Q: What does ωB97M-V//ωB97X-D3(BJ) give for the gas-phase EI fragmentation pathway IrFCl₂ + e⁻ → IrCl₂ + F⁺ + 2e⁻ (remark: not checked against measurements)?
A: The reaction threshold energy from thermochemistry at 0 K is 20.55 eV.

Task: estimate the r2SCAN-D4//ωB97X-D3(BJ) result for the polar dissociation of an isolated TeH(SiH$_3$) molecule to Te(SiH$_3$)⁺ and H⁻ by electron impact (remark: not checked against measurements).
Answer: reaction threshold energy from thermochemistry at 0 K 10.52 eV

Q: What does ωB97M-V//ωB97X-D3(BJ) give for the gas-phase dissociative ionization e⁻ + C6H5F → C6H4F⁺ (SMILES Fc1[c]cccc1) + H + 2 e⁻ (parent molecule: fluorobenzene)?
A: The reaction threshold energy from thermochemistry at 0 K is 13.80 eV.

Q: What does B2GP-PLYP-D3(BJ)//ωB97X-D3(BJ) give for the gas-phase dissociative ionization e⁻ + MoCp2Br → MoCp2⁺ + Br + 2 e⁻ (remark: not checked against measurements)?
A: The reaction threshold energy from thermochemistry at 0 K is 9.05 eV.

Q: What does ωB97M-V//ωB97X-D3(BJ) give for the gas-phase reaction e + FeH$_2$(CO)$_2$ → CO⁺ + FeH$_2$(CO) + 2e (remark: not checked against measurements; a ground state's spin is unsure)?
A: The reaction threshold energy from thermochemistry at 0 K is 15.40 eV.

Task: estimate the PBE0-D3(BJ)//ωB97X-D3(BJ) result for the gas-phase ion-pair formation e⁻ + AlMe2(SiCl3) → AlMe(SiCl3)⁺ + CH3⁻ + e⁻ (remark: not checked against measurements).
Answer: reaction threshold energy from thermochemistry at 0 K 10.11 eV

Q: What does r2SCAN-D4//ωB97X-D3(BJ) give for the gas-phase reaction e + NiCl(OH) → OH⁺ + NiCl + 2e (remark: not checked against measurements)?
A: The reaction threshold energy from thermochemistry at 0 K is 17.09 eV.

Q: What does PBE0-D3(BJ)//ωB97X-D3(BJ) give for the polar dissociation of an isolated SiOI molecule to SiO⁺ and I⁻ by electron impact (remark: not checked against measurements)?
A: The reaction threshold energy from thermochemistry at 0 K is 9.25 eV.